DFT results

HSE06 hybrid DFT gives Br_O in magnesium aluminate spinel a distance from the Br atom to its nearest neighbour, Al (charge +2) of 2.46 Å, a displacement of the Br atom from the lattice site (charge +2) of 0.63 Å, a distance from the Br atom to its nearest neighbour, Al (charge +1) of 2.37 Å and a displacement of the Br atom from the lattice site (charge +1) of 0.52 Å.